DFT (LDA) predicts that cubic Ga4 Mn1 in Im-3m (remark: not the ground state) has a net magnetic moment μ of 0.04 μ_B/atom.

DFT-PBEsol gives KTlGe2H6 in Pm a bulk modulus K of 13 GPa.